Calculated properties

At the r2SCAN+rVV10 level, amorphous HfMgOxNy (Hf:Mg = 67:33, O:N = 87:13) (remark: a learned potential made the glass) shows a harmonic heat capacity at 500 K of 0.376 kJ/(kg K) and a harmonic heat capacity at 600 K of 0.388 kJ/(kg K). According to r2SCAN+rVV10, amorphous In₀.₄Zn₀.₃₇Zr₀.₂₃O₁.₄₃ (remark: a learned potential made the glass) has a harmonic heat capacity at 500 K of 0.486 kJ/(kg K) and a harmonic heat capacity at 600 K of 0.499 kJ/(kg K). According to r2SCAN+rVV10, amorphous As₂₁Ga₃₀Se₄₉ (remark: a learned potential made the glass) has a harmonic heat capacity at 100 K of 0.221 kJ/(kg K), a harmonic heat capacity at 150 K of 0.270 kJ/(kg K), a harmonic heat capacity at 200 K of 0.293 kJ/(kg K), a harmonic heat capacity at 250 K of 0.306 kJ/(kg K), a harmonic heat capacity at room temperature of 0.313 kJ/(kg K) and a harmonic heat capacity at 400 K of 0.321 kJ/(kg K). According to r2SCAN+rVV10, amorphous As₃₁Ga₁₂Ge₂₆Se₃₁ (remark: a learned potential made the glass) has a harmonic heat capacity at 500 K of 0.326 kJ/(kg K) and a harmonic heat capacity at 600 K of 0.328 kJ/(kg K). At the r2SCAN+rVV10 level, amorphous As27Sb23Se50 (remark: a learned potential made the glass) shows a harmonic heat capacity at 500 K of 0.280 kJ/(kg K) and a harmonic heat capacity at 600 K of 0.281 kJ/(kg K). At the r2SCAN+rVV10 level, amorphous H₁₃N₂₆O₈Si₅₃ (2.185 g/cc) (remark: a learned potential made the glass) shows a harmonic heat capacity at 500 K of 0.988 kJ/(kg K) and a harmonic heat capacity at 600 K of 1.05 kJ/(kg K). At the r2SCAN+rVV10 level, melt-quenched amorphous 68.1In2O3·31.9GeO2 (remark: a learned potential made the glass) shows a harmonic heat capacity at 100 K of 0.170 kJ/(kg K), a harmonic heat capacity at 150 K of 0.247 kJ/(kg K), a harmonic heat capacity at 200 K of 0.305 kJ/(kg K), a harmonic heat capacity at 250 K of 0.348 kJ/(kg K), a harmonic heat capacity at room temperature of 0.379 kJ/(kg K) and a harmonic heat capacity at 400 K of 0.419 kJ/(kg K). At the r2SCAN+rVV10 level, amorphous B–C–H (11 at.% B, 40 at.% C and 49 at.% H, 1.324 g/cc) (remark: a learned potential made the glass) shows a harmonic heat capacity at 500 K of 2.02 kJ/(kg K) and a harmonic heat capacity at 600 K of 2.29 kJ/(kg K). According to r2SCAN+rVV10, amorphous Y₀.₉₃Hf₀.₀₇O₁.₅₃₅ (remark: a learned potential made the glass) has a harmonic heat capacity at 500 K of 0.485 kJ/(kg K) and a harmonic heat capacity at 600 K of 0.497 kJ/(kg K). At the r2SCAN+rVV10 level, amorphous Al₀.₅₆P₀.₂₄Si₀.₁₃La₀.₀₇O₁.₈₀₅ (remark: a learned potential made the glass) shows a harmonic heat capacity at 500 K of 0.873 kJ/(kg K) and a harmonic heat capacity at 600 K of 0.924 kJ/(kg K). According to r2SCAN+rVV10, amorphous Al84Zr16 oxide (remark: a learned potential made the glass) has a harmonic heat capacity at 100 K of 0.201 kJ/(kg K), a harmonic heat capacity at 150 K of 0.354 kJ/(kg K), a harmonic heat capacity at 200 K of 0.488 kJ/(kg K), a harmonic heat capacity at 250 K of 0.597 kJ/(kg K), a harmonic heat capacity at room temperature of 0.683 kJ/(kg K) and a harmonic heat capacity at 400 K of 0.799 kJ/(kg K). At the r2SCAN+rVV10 level, amorphous SiMgOxNy (Si:Mg = 64:36, O:N = 71:29) (remark: a learned potential made the glass) shows a harmonic heat capacity at 500 K of 1.00 kJ/(kg K) and a harmonic heat capacity at 600 K of 1.06 kJ/(kg K).